formula; case; method; remark; Cl 2p3/2 core-level binding energy (CLBE, from the surface's pre-adsorption vacuum level, aligned to one measured peak) [eV]
GaN(10-10) slab with each top Ga terminated by a single NH2 and each top N by a single H; "Cl atom (bonded to Hf; one of 2 alike) of intact adsorbed HfCl4, coverage 1.01 per nm²"; PBEsol ΔSCF on r²SCAN+rVV10 geometries; its lab check passed, but had no case like this; 202.54
bare monoclinic-phase HfO2 (001) substrate; Cl atom (bonded to 2 Hf of the surface) of reacted AlCl3 (split into AlCl2 (on Hf and O) and Cl (on Hf)), coverage 0.95 per nm²; PBEsol ΔSCF on r²SCAN+rVV10 geometries; "its lab check passed, but had no case like this; the surface is metastable, as it has a lower form; other products may be lower"; 204.84